First-principles data

According to r2SCAN meta-GGA, an In atom (bonded to 6 O; 2.80 Å from the defect) at interstitial H (charge -1; as a hydroxyl; nearest metals Ga at 2.7 Å, In at 2.8 Å, In at 2.8 Å, Zn at 2.9 Å and In at 2.9 Å) in amorphous InGaZnO4 (remark: not checked against measurements; a learned potential made the glass; it may ionize in a larger cell; metals trap two of the electrons, and in HSE06 such forms are almost never as stable as charge +1; without the cell's charged background, about 0.2 eV higher per unit of positive charge; with the core hole its sign may differ) has an In 1s BE shift (initial state only) vs. mean In BE of the defect-free film of -0.13 eV and an initial-state In 1s core-level shift (CLS) from the same atom's binding energy in the pristine structure of 0.10 eV.
At the r2SCAN meta-GGA level, an In atom (bonded to 5 O; 3.95 Å from the defect) at an O vacancy (charge 0; the missing O was bonded to 3 In; nearest metals In at 1.7 Å, In at 2.0 Å, In at 2.1 Å, In at 3.7 Å and In at 3.7 Å) in amorphous In-Ga oxide (In:Ga = 3:1) (remark: not checked against measurements; a learned potential made the glass; the structure isn't a minimum in HSE06; it may ionize in a larger cell; with the core hole its sign may differ) shows an In 1s BE shift (initial state only) vs. mean In BE of the defect-free film of 0.05 eV and an initial-state In 1s core-level shift (CLS) from the same atom's binding energy in the pristine structure of 0.02 eV.